We ran r2SCAN+rVV10 on TaOI₂Br (Cm) and found that its density is 5.96 g/cm³, its energy above competing phases is 11 meV/atom and its cohesive energy is 4.50 eV/atom.
When ErMo₃ (P2₁/m) is calculated with DFT (r2SCAN), the density is 9.92 g/cm³ and the states at Fermi level is 0.71 per eV per atom.
We ran DFT (r2SCAN) on ZrNbAl (Amm2) and found that its density is 6.27 g/cm³, its energy above competing phases is 32 meV/atom, its cohesive energy is 5.59 eV/atom and its states at Fermi level is 0.93 per eV per atom.
We ran r2SCAN+U on Au₅VO₄ (P1̄) and found that its density is 10.93 g/cm³, its energy above competing phases is 113 meV/atom and its states at Fermi level is 0.15 per eV per atom.
We ran DFT (r2SCAN) on Sc₄ZrN₂ (Imm2) and found that its density is 4.15 g/cm³, its cohesive energy is 5.65 eV/atom and its states at Fermi level is 0.45 per eV per atom.
When BaGdO (P4/nmm) is calculated with DFT (r2SCAN), the density is 4.90 g/cm³, the cohesive energy is 4.98 eV/atom and the states at Fermi level is 0.494 per eV per atom.
We ran DFT (r2SCAN) on Cu₂RhTiO₆ (R3̄m) and found that its density is 6.10 g/cm³, its energy above competing phases is 210 meV/atom, its cohesive energy is 4.88 eV/atom and its states at Fermi level is 0.18 per eV per atom.
We ran DFT (r2SCAN) on KLi₂BaNb₂As₄ (P4̄m2) and found that its density is 4.61 g/cm³, its energy above competing phases is 160 meV/atom, its cohesive energy is 3.78 eV/atom and its states at Fermi level is 0.38 per eV per atom.